Simulation summary

compound & symmetry & functional & result \\
\hline
Mg$_{3}$WO$_{6}$ & P2$_{1}$/c & HSE06 & calculated band-gap energy 4.7 eV \\
SrLaMgTaO$_{6}$(0 1 1) surface & P2$_{1}$ & r2SCAN & E$_{surf}$ 1.4 J/m^2 \\